First-principles data

1. MgAl2Se4 (P-3m1, no. 164): r²SCAN+rVV10 crystallographic density D_x 3.90 g/cm³, cohesive energy of the solid 4.00 eV per atom
2. KCuPo (P63/mmc, no. 194): GGA-PBE total magnetic moment per atom 0.0 μB/atom